{"compound": "ScIrCoGa", "space_group": "F-43m, cubic", "method": "vdW-DF3-opt1", "remark": "without LO-TO splitting", "highest optical phonon frequency at Γ [cm-1]": 286}
{"compound": "CaLaSe2", "space_group": "R-3m", "method": "DFT (LDA)", "average DOS within approximately ±0.2 eV of the Fermi level [states/eV per atom]": 0.453, "avg. Fermi velocity v_F [10⁵ m/s]": 5.072}
{"compound": "In2AlBN4", "space_group": "I-4, tetragonal", "system": "+1% uniaxial deformation along [110]", "method": "DFT-PBEsol", "E_strained − E_unstrained [meV/atom]": 0.812, "uniaxial stress σ (positive in tension) [GPa]": 2.503}
{"compound": "LiRhS2", "space_group": "P-3m1, trigonal", "system": "shear strain of +4.5% between the [0001] and [1-100] directions", "method": "DD-r2SCANH+SOC", "calculated smallest valence-to-conduction band gap at the same k-point [eV]": 1.920}
{"compound": "AgAuBr2Cl2", "space_group": "P-1, triclinic", "system": "(001)-plane biaxial strain: -4.5%", "method": "HSE06+D3(BJ)", "calculated E_g [eV]": 1.34}
{"compound": "BaZrF6", "space_group": "Cmme, orthorhombic", "method": "DFT-HSE06", "remark": "without LO-TO splitting", "highest optical phonon frequency at Γ [cm-1]": 558}
{"compound": "InAl4N5", "space_group": "Imm2", "method": "DFT-HSE06", "remark": "doubtful", "m_h* (harmonic average over directions) [m₀]": 1.048}
{"compound": "CuPO2", "space_group": "I-42d, tetragonal", "method": "DFT (LDA)", "E_form [eV atom⁻¹]": -0.59}
{"compound": "Ni2B", "space_group": "C2/m", "method": "DFT-r2SCAN", "average DOS within approximately ±0.2 eV of the Fermi level [states/eV per atom]": 0.445}
{"compound": "K2LiTlCl6", "space_group": "Fm-3m, cubic", "method": "DFT-r2SCAN", "lowest Γ-point phonon frequency excluding acoustic modes (imaginary reported as negative) [cm-1]": -62.64, "orientationally averaged electronic relative permittivity ε_r,∞": 3.022, "n_avg (long-wavelength limit, mean over directions)": 1.738, "optical birefringence (extraordinary minus ordinary)": 0.000}
{"compound": "YHBrI", "space_group": "P6_3mc, hexagonal", "system": "-2% uniaxial deformation along [0001]", "method": "PET-OMAD-S+D3(BJ) (machine-learned potential)", "volume [A^3/atom]": 21.8}
{"compound": "TaNb5S6", "space_group": "P-31m", "system": "+1% biaxial strain in the (0001) plane", "method": "TM", "average DOS within approximately ±0.4 eV of the Fermi level [states/eV per atom]": 0.612, "E_strained − E_unstrained [meV/atom]": 2.509, "⟨σ_∥⟩ (tension positive) [GPa]": 2.897}
{"compound": "Ga3AlBAs5", "space_group": "R3m, rhombohedral", "system": "fixed Ga3AlBP5 cell", "method": "PET-MAD-S 1.6 (machine-learned potential)", "lowest Γ-point phonon frequency excluding acoustic modes (imaginary reported as negative) [cm-1]": 46.02}
{"compound": "ordered Cs0.5Rb0.5CaSb", "space_group": "P4mm, tetragonal", "method": "DFT (LDA)", "calculated E_g [eV]": 1.33}
{"compound": "La3YO", "space_group": "Pm-3m, cubic", "method": "DFT (LDA)", "E_form [eV atom⁻¹]": -1.26}
{"compound": "FeScF6", "space_group": "R-3, rhombohedral", "method": "DFT (LDA)", "remark": "doubtful: it includes the strain energy of another functional's geometry", "E_form [eV atom⁻¹]": -3.18}
{"compound": "GeClBr", "space_group": "C2/m, monoclinic", "method": "DFT (LDA)", "remark": "without LO-TO splitting", "highest optical phonon frequency at Γ [cm-1]": 234}
{"compound": "MgSnTe", "space_group": "F-43m, cubic", "system": "fixed MgPtTe cell", "method": "v2-sregTM", "average DOS within approximately ±0.2 eV of the Fermi level [states/eV per atom]": 0.461, "avg. Fermi velocity v_F [10⁵ m/s]": 8.169}
{"compound": "Sc2HfN", "space_group": "Immm, orthorhombic", "system": "(001)-plane biaxial strain: +2.4%", "method": "DFT-r2SCAN", "average DOS within approximately ±0.2 eV of the Fermi level [states/eV per atom]": 0.721, "avg. Fermi velocity v_F [10⁵ m/s]": 2.821, "E_strained − E_unstrained [meV/atom]": 17.34, "⟨σ_∥⟩ (tension positive) [GPa]": 6.303}
{"compound": "LiNbO3-type MgTiO3", "space_group": "R3c, rhombohedral", "method": "DFT-PBEsol", "E_form [eV atom⁻¹]": -3.02, "measured": "MgTiO3 (geikelite, R-3): formation enthalpy -1572.8 kJ/mol (298.15 K)"}
{"compound": "PdTl2Br6", "space_group": "Fm-3m, cubic", "method": "rMS-RPBEl", "remark": "doubtful", "m_h* (harmonic average over directions) [m₀]": 1.685}
{"compound": "Y3Tl3S3TeSe2", "space_group": "Cm, monoclinic", "method": "DFT-r2SCAN", "m_h* (harmonic average over directions) [m₀]": 0.348, "frequency of the highest optical mode at Γ in the computed cell [cm-1]": 242.0}
{"compound": "Fr2MoOI5", "space_group": "I4mm, tetragonal", "method": "DFT-r2SCAN", "remark": "not the ground state", "m_h* (harmonic average over directions) [m₀]": 0.883, "largest atomic spin magnetic moment [μB]": 0.463}
{"compound": "HAlO2", "space_group": "R3m, rhombohedral", "method": "PBEsol on HSE06 bands + SOC", "directionally averaged electron mobility at 300 K [cm2/V·s]": 108.0, "electron mobility perpendicular to the c axis at 300 K [cm2/V·s]": 122.3, "c-axis electron mobility μ_n (300 K) [cm2/V·s]": 79.37}